Calculated properties

Within GGA-PBE, a sheet of Sn3Se4S2 (-1% uniaxial strain in its plane, at right angles to a shortest lattice vector) is found to have an electron effective mass of 0.35 m₀.
Within mBJ, KLaHf2O6 [Fm-3m] (on the lattice of KLaTi2O6) is found to have an electron effective mass of 6.75 m₀.